Compound, Symmetry, Case, Method, Remark, Result
spinel magnesium orthogermanate, -, "Si at the O position, site fraction 1/32", r2SCAN meta-GGA, -, total magnetization of the cell 2 μB; highest spin moment of any atom 0.591 μB
Cs4Cl3Br, Pm-3m, "S substituting for Br, 1 in 4", r2SCAN+D4, -, total magnetization of the cell 1 μB; highest spin moment of any atom 0.874 μB
Al7P6As, "Imm2, #44", "neutral P vacancy (site 1 of 3), simulation box of 28 atoms", SCAN+rVV10, doubtful, total magnetization of the cell 0.333 μB; highest spin moment of any atom 0.027 μB
delafossite LaCuO2, -, "Te at the Cu position, x_Te = 25%", r2SCAN+rVV10, -, total magnetization of the cell 1 μB; highest spin moment of any atom 0.152 μB
SnGe3O8, "C2, #5", "Al at the Ge position (site 2 of 2), site fraction 1/6", r2SCAN+D3(BJ)-ATM, -, total magnetization of the cell 1 μB; highest spin moment of any atom 0.332 μB
Mg2Cd2Se3Te, "C2, #5", "Cu at the Cd position, x_Cu = 12.5%", PBEsol+SOC, -, total magnetization of the cell 0.910 μB; highest spin moment of any atom 0.217 μB; magnitude of the largest atomic orbital magnetic moment 0.029 μB
CdGeO3 perovskite, Pnma, "Bi substituting for Ge, 1 in 8", r2SCAN meta-GGA, -, total magnetization of the cell 0.926 μB; highest spin moment of any atom 0.144 μB
Mg3Zn5S7Se, P3m1, "neutral Mg vacancy (site 1 of 3), 48-atom cell", DFT (PBEsol), "doubtful: the moment doesn't fit the electron count, so bands are partly filled on this k-mesh", total magnetization of the cell 0.636 μB; highest spin moment of any atom 0.127 μB
BeZnSn2As4, "I-4, #82", "Bi at the Sn position (site 1 of 2), site fraction 1/10", r2SCAN meta-GGA, -, total magnetization of the cell 1 μB; highest spin moment of any atom 0.099 μB
Li2CrCl4, "C2/c, #15", "Cd at the Li position (6-fold site), site fraction 1/8", LAK, not the ground state, total magnetization of the cell 17 μB; highest spin moment of any atom 4.010 μB
NaCeSe2, "R-3m, #166", "neutral Na vacancy, simulation box of 28 atoms", PBEsol+SOC, "doubtful: the moment doesn't fit the electron count, so bands are partly filled on this k-mesh", total magnetization of the cell 5.622 μB; highest spin moment of any atom 0.805 μB; magnitude of the largest atomic orbital magnetic moment 0.785 μB
Sc3Co2Ga, "P4/mmm, #123", "Mn at the Co position, site fraction 1/8", HSE06 hybrid DFT, doubtful, total magnetization of the cell 8.789 μB
NiAs-type barium oxide, -, "W at the Ba position, site fraction 1/18", DFT-LDA, "doubtful: the moment doesn't fit the electron count, so bands are partly filled on this k-mesh", total magnetization of the cell 2.25 μB; highest spin moment of any atom 1.034 μB
Ga2Al5P7, "Imm2, #44", "neutral Al vacancy (site 3 of 3), simulation box of 28 atoms", optB86b-vdW, "doubtful: the moment doesn't fit the electron count, so bands are partly filled on this k-mesh", total magnetization of the cell 1.15 μB; highest spin moment of any atom 0.159 μB
inverse spinel copper(II) gallate, "Imma, #74", "Al at the Ga position (4-fold site), site fraction 1/8", DFT (PBEsol), -, total magnetization of the cell 4 μB; highest spin moment of any atom 0.630 μB
GaAl5N5P, "Cm, #8", "neutral Al vacancy (site 2 of 5), simulation box of 36 atoms", LAK, -, total magnetization of the cell 1 μB; highest spin moment of any atom 0.287 μB
CaMn2NAs, "Cmcm, #63", "neutral N vacancy, simulation box of 30 atoms", HSE06 hybrid DFT, doubtful, total magnetization of the cell 0.000 μB; highest spin moment of any atom 4.346 μB
karrooite (magnesium dititanate), "Cmcm, #63", "Cd at the Ti position, site fraction 1/12", r2SCAN meta-GGA, -, total magnetization of the cell 2 μB; highest spin moment of any atom 0.506 μB
scheelite-type scandium vanadate, "I41/a, #88", "neutral Sc vacancy, simulation box of 24 atoms", DFT (PBEsol), -, total magnetization of the cell 3 μB; highest spin moment of any atom 0.359 μB
NiSO4 (nickel(II) sulfate), "Cmcm, #63", "neutral interstitial S, simulation box of 48 atoms", DFT (PBEsol), not the ground state, total magnetization of the cell 16 μB; highest spin moment of any atom 1.616 μB
2H delafossite cuprous aluminate, -, "Pt at the Cu position, site fraction 1/8", HLE17, -, total magnetization of the cell 0.926 μB; highest spin moment of any atom 0.328 μB
SrCa3O4, "Pm-3m, #221", "Rb at the Sr position, site fraction 1/8", r2SCAN meta-GGA, -, total magnetization of the cell 1 μB; highest spin moment of any atom 0.161 μB
ramsdellite titanium dioxide, "Pnma, #62", "Ge at the O position (site 2 of 2), site fraction 1/16", rMS-RPBEl, -, total magnetization of the cell 2 μB; highest spin moment of any atom 0.410 μB
CuPN2, I-42d, "V substituting for Cu, 1 in 8", DFT (PBEsol), -, total magnetization of the cell 3.969 μB; highest spin moment of any atom 2.307 μB